Q: What does rigid-ion Morse (force field) give for ZrSnGeSiO8 in P-1?
A: The B0 is 255 GPa.

Q: What does TPSS give for PtSeS in P2_1/c?
A: The theoretical Eg is 0.94 eV.

Q: What does DFT-PBEsol give for a neutral O vacancy (4-fold site) in InAl3O6 in R3 (40-atom cell, from the pure elements) (remark: doubtful: it includes the strain energy of another functional's geometry)?
A: The formation energy E_f is 4.66 eV.

Q: What does DFT-r2SCAN give for a Vac(O) (q = 0) center in beta-PbO (Pb-rich limit, 32-atom supercell) (remark: doubtful: it includes the strain energy of another functional's geometry)?
A: The formation energy E_f is 1.01 eV.

Q: What does MACE-MPA-0 (machine-learned potential) give for a (11-20)-oriented surface of O3-type CoNaO2 (7.3 Å thin film)?
A: The E_surf is 0.99 J m-2.

Task: estimate the DFT-r2SCAN result for a (010)-oriented surface of Sr3As4 in Fdd2 (8.9 Å thin film).
Answer: ionisation energy 3.38 eV

Q: What does DFT-HSE06 give for SnSO in Pna21?
A: The theoretical Eg is 0.99 eV.

Task: estimate the DFT-PBEsol result for a (010)-oriented surface of SiO2 in Pna2_1 (14.3 Å thin film).
Answer: ionisation energy 8.10 eV
In the lab, SiO2 (amorphous) shows an ionisation energy of 9.4 eV.

Task: estimate the DFT-HSE06 result for Ti2ZrSi3O12 in P1 (remark: doubtful: it includes the strain energy of another functional's geometry).
Answer: alloy formation enthalpy from the P2 parent compounds TiSiO4 and ZrSiO4 -1.322 meV atom⁻¹

Task: estimate the DFT-PBE result for a (001)-oriented surface of villiaumite (NaF) (4.7 Å thin film).
Answer: ionisation energy 6.79 eV

Task: estimate the DFT-PBE result for a Sn(S) (q = 0) center in a sheet of SnS2 (Sn-rich limit, 36-atom supercell).
Answer: formation energy E_f 0.78 eV

Q: What does PET-OMat-S (machine-learned potential) give for a (010)-oriented surface of C54 TiGe2 in Fddd (10.8 Å thin film)?
A: The E_surf is 1.28 J m-2.

Task: estimate the MACE-MPA-0 (machine-learned potential) result for a Vac(S) (q = 0) center (next to 1 Mo and 2 Zr) in MoZrS4 in Pmma (relative to the pure elements, supercell of 24 atoms) (remark: doubtful: it includes the strain energy of another functional's geometry).
Answer: formation energy E_f 2.23 eV

Q: What does DFT-HSE06 give for ordered Cd0.2Hg0.4Zn0.4Te in Imm2 (remark: doubtful: it includes the strain energy of another functional's geometry)?
A: The alloy formation enthalpy from the Imm2 parent compounds Cd3Zn2Te5 and Hg3Zn2Te5 is 0.722 meV atom⁻¹.

Task: estimate the DFT-PBE result for an In(Si) center (site 1 of 5) in ordered Si2.5Ge0.5N4 in Pm (1/10 substitution) (remark: doubtful: the moment doesn't fit the electron count, so bands are partly filled on this k-mesh).
Answer: total magnetic moment per cell 0.721 Bohr magnetons and maximum atom-resolved spin moment 0.147 Bohr magnetons

Task: estimate the PBE+D3(BJ) result for a sheet of 3R-WS2 in R3m (4 layers).
Answer: energy of cleavage 0.58 J m-2